Calculated properties

## ZnB2S4O16 (P21/c)
DFT-r2SCAN results
average volume per atom: 11.8 Å³ per atom

## Ta2 Tc3 Zr1 (P4/mmm, No. 123)
DFT-r2SCAN results
shortest Ta–Tc distance: 2.73 angstrom
shortest Zr–Tc distance: 2.83 angstrom